tetragonal O2Zr, neutral Zr-site vacancy, 48-atom simulation cell | DFT-PBE | net spin moment of the cell 4 μB | largest spin moment on one atom 0.727 μB
ordered AlP0.5As0.5 (Cm), neutral Al-site vacancy (site 1 of 6), 48-atom cell, chemical potentials of the pure elements | DFT-PBEsol | formation energy 4.78 eV
GdEuO2 (R3m) | MACE-MPA-0 (machine-learned potential) | elastic constant C44 33.49 GPa | Poisson's ratio (Hill average) 0.303 | longitudinal speed of sound in a polycrystal 4.147 km/s | transverse speed of sound in a polycrystal 2.205 km/s | elastic Debye temperature 269.0 K
MgHgSeTe (P3m1), Al substituting for Mg, 25% Al | DFT-r2SCAN | calculated gap between filled and empty levels 0.000 eV | calculated widest gap near the Fermi level 0.282 eV
ordered Ta0.5Nb0.5Al3 (Cmmm), neutral Nb on the Ta site, 32-atom simulation cell | DFT-PBEsol | mean outward shift of the defect site's first shell of neighbours 0.001 Å | largest shift of a host atom 0.004 Å
Al3Cu2, (0001) surface slab, approx. thickness 10 Å, Ir instead of the outermost Al | DFT-PBEsol | mean distance to the nearest neighbour 2.421 Å | height between the outermost atoms 8.579 Å | distance from a replaced site to the nearest atom of the rest of the film 2.423 Å
YScCu2 (P4/mmm) | DFT (LDA) | density of states within about 0.4 eV of the Fermi level 0.775 states/eV per atom | energy of mixing from YCu and ScCu in the Pm-3m structure 30.66 meV/atom
Au3Bi(100) surface (Pmmn), 4.6 Å thick layer | DFT-PBEsol (remark: doubtful) | density of states within about 0.2 eV of the Fermi level 0.314 states/eV per atom
Ga2Zr3(100) surface (P4/mbm), 7.3 Å thick layer | DFT (LDA) | work function 4.01 eV
AlMgSc2, (110) surface slab, approx. thickness 7 Å, Zn instead of the outermost Mg | DFT-PBEsol | calculated band gap 0.00 eV
LaO6ScY2 (R3) | SevenNet-l3i5+D3(BJ) (machine-learned potential) | formation energy -3.56 eV per atom
TiP-type AsZr(11-20) surface, 5.7 Å thick layer | DFT-r2SCAN (remark: doubtful: it includes the strain energy of another functional's geometry) | surface energy 1.53 J/m²
ordered PtGe0.25Si0.75 (Pm), Zn-for-Si substitution (site 1 of 3), 16.7% Zn-doped | revPBE | density of states within about 0.4 eV of the Fermi level 0.242 states/eV per atom
CoCuNi(010) surface (Imm2), 7.2 Å thick layer | DFT-PBE | work function 4.74 eV
Ge2IN (Pmn21), two-dimensional crystal, number of layers: 1 | DFT (LDA) | calculated band gap 0.84 eV
alpha-MoSi2(001) surface (I4/mmm), 15.6 Å thick layer | DFT-PBE (remark: doubtful: it includes the strain energy of another functional's geometry) | surface energy 2.34 J/m²
C15 Zn2Zr (Fd-3m), Ag-for-Zn substitution, substituted fraction x = 1/16 | DFT-r2SCAN | substitution energy 0.66 eV
FeV3Zr2 (R-3m) | DFT-PBEsol | lattice constant a 5.163 Å | lattice constant c 11.95 Å
Al2GaInP4 (P1) | DFT (LDA) | lattice constant a 3.887 Å | lattice constant b 6.407 Å | lattice constant c 6.740 Å | density 3.585 g/cm³ | mean distance to the nearest neighbour 2.361 Å | mean distance from In to its 4 nearest neighbours 2.487 Å
CdHg2Te3 (P3m1), neutral Cd on the Te site (next to 4 Hg), 24-atom simulation cell | DFT-PBEsol | mean outward shift of the defect site's first shell of neighbours -0.001 Å | largest shift of a host atom 0.390 Å
ordered Al0.25Ga0.75H3 (R-3m) | DFT-PBEsol | volume 12.0 Å³ per atom
Cu2TlTe2 (I4/mmm), Ag substituting for Cu, 1 in 10 | MACE-MPA-0 (machine-learned potential) | substitution energy 0.14 eV
CaF4Mg(010) surface (Cmmm), 10.7 Å thick layer | DFT-PBE | electron affinity 2.35 eV
CuSbTi (P63/mmc) | DFT-PBEsol | volume 16.6 Å³ per atom
NiRu2Si6 (Immm) | DFT-PBE | density of states within about 0.2 eV of the Fermi level 0.364 states/eV per atom
As3Cs6ScSe3Y2 (P-62m) | DFT (LDA) (remark: doubtful: it includes the strain energy of another functional's geometry) | energy of mixing from Cs2YAsSe and Cs2ScAsSe in the P-6m2 structure -2.528 meV/atom
Fe2Ni, (10-10) surface slab, parent-cubic {211} orientation, with a thickness of about 10 Å | DFT-PBE | work function 4.25 eV
hcp Ag(0001) surface (P63/mmc), 7.3 Å thick layer | EAM (force field) | surface energy 0.91 J/m²; vs experimental value: Ag (Fm-3m): mean surface energy = 1.14 J/m²
CdS6Zn5 (P3m1), neutral Zn-site vacancy (site 2 of 5), 36-atom simulation cell | DFT-PBEsol | mean outward shift of the defect site's first shell of neighbours -0.090 Å | largest shift of a host atom 0.276 Å
Ge7Si5Sn2 (Imm2), neutral Ge on the Sn site, 28-atom simulation cell | DFT-r2SCAN | calculated widest gap near the Fermi level 0.384 eV | calculated gap between filled and empty levels 0.384 eV
AuCuSn2(010) surface (Pnnm), 14.4 Å thick layer | DFT (LDA) | surface energy 0.86 J/m²
Sb2OTe2 (C2/m), sheet, 1 layer | PBE+D3 | calculated band gap 0.97 eV